Computed values

Ge (space group No. 227), interstitial helium atom at an extrinsic-type stacking fault lying in the (111) plane, charge state 0, relative to its most stable bulk site; HSE06 on r2SCAN geometries (VASP) (remark: not checked against measurements); segregation energy at a site with 4 germanium neighbours, 0.4 Å from the fault centre -0.007 eV; segregation energy at a site with 6 germanium neighbours, 3.3 Å from the fault centre -0.273 eV
SiC (space group P63mc), Bi on Si's site at the double Shockley stacking fault (6,2) on (0001), 4H polytype, Zhdanov numbers counted towards the Si face, charge +1, relative to its hexagonal site in the bulk on the polar fault's lower-energy side; PBEsol on rescaled r2SCAN geometries (VASP) (remark: not checked against measurements; uncertain by about 0.01 eV from the potential step across the fault); segregation energy E<sub>seg</sub> (negative if favorable) in locally cubic stacking, 0.9 Å from the fault center on the anion-face side 0.128 eV; relative energy of the site with local cubic stacking 1.6 Å from the fault midplane on the cation-face side 0.192 eV; segregation energy E<sub>seg</sub> (negative if favorable) in locally cubic stacking, 3.5 Å from the fault center on the anion-face side 0.064 eV
GaAs (space group No. 216), O_As at the (111) intrinsic stacking fault, +1 charge state, referenced to the corresponding bulk site on the energetically favored side of the polar fault; PBEsol on rescaled r2SCAN geometries (VASP) (remark: not checked against measurements; uncertain by about 0.005 eV from the potential step across the fault); relative energy of the site in a hexagonally stacked layer 0.4 Å from the fault centre towards the anion-terminated face -0.034 eV; site energy at 2.9 Å from the fault center toward the cation face (hexagonal stacking) -0.035 eV